DFT results

* monoclinic Fe2LiNaO4 (space group Cm): r²SCAN+U density ρ 4.33 g/cm^3, formation energy with respect to competing phases 42 meV/atom
* rhombohedral Mg6Tb (space group R-3m), nonmagnetic calculation: DFT (PBE) mean atomic volume 24.4 Å³ per atom
* tetragonal FeLaCaO4 (space group P4/nmm): r²SCAN+U+rVV10 mean atomic volume 13.0 Å³ per atom
* hexagonal BaSb (space group P-6m2): r²SCAN+rVV10 net magnetization 0.00 Bohr magnetons per atom
* NaRuO2 (space group C2/m), double counting: following, kelvin: 600: PBEsol+DMFT at 600 K magnetic-ion contribution to the states at the poorer edge of the DMFT gap (0 if there is no gap or a wide band sets it) 0.0 %
* cubic Ir2CoS4 (space group Fd-3m), double counting: following, kelvin: 600: PBEsol+DMFT at 600 K, paramagnetic paramagnetic bandgap E_g calculated with DMFT 1.0 eV, largest dynamically screened local magnetic moment along a single axis in the paramagnetic phase (DMFT) 2.8 Bohr magnetons, max. local √⟨m_z²⟩ (DMFT) 2.83 Bohr magnetons
* cubic PbRa3O (space group Pm-3m): r2SCAN meta-GGA formation energy per atom -1.41 eV/atom
* orthorhombic TiNaF4 (space group Cmmm): r2SCAN meta-GGA density ρ 3.10 g/cm^3, formation energy with respect to competing phases 6 meV/atom, cohesive energy per atom 5.01 eV/atom
* monoclinic PbBaF4 (space group P2_1/m), nonmagnetic calculation: PBE0 theoretical lowest direct bandgap 7.17 eV, density ρ 6.72 g/cm^3
* tetragonal PbAgOBr (space group P4/nmm): r²SCAN+rVV10 density ρ 6.46 g/cm^3, formation energy with respect to competing phases 85 meV/atom, cohesive energy per atom 3.43 eV/atom
* perovskite PbCaO3: r2SCAN meta-GGA net magnetization 0.00 Bohr magnetons per atom
* Ca2SiB2O7 (space group P-421m): HSE06 hybrid DFT net magnetization 0.00 Bohr magnetons per atom
* orthorhombic Mn3KO6 (space group Cmcm): r2SCAN meta-GGA max. atomic moment 3.19 Bohr magnetons, magnetic polarization J 0.00 T, energy of the lowest non-ferromagnetic order relative to the ferromagnetic state -39 meV per magnetic atom
* hexagonal PbCaLi (space group P-6m2): DFT (PBE) net magnetization 0.00 Bohr magnetons per atom
* monoclinic SnLa2O2S3 (space group C2/m): DFT (PBE) mean atomic volume 23.3 Å³ per atom
* trigonal CrYBr (space group P-3m1): r²SCAN+rVV10 net magnetization 0.00 Bohr magnetons per atom